At the DFT (r2SCAN) level, Sr3HfAl2O9 [P-3m1, trigonal] shows a density of states within about 0.4 eV of the Fermi level of 0.566 states/eV per atom.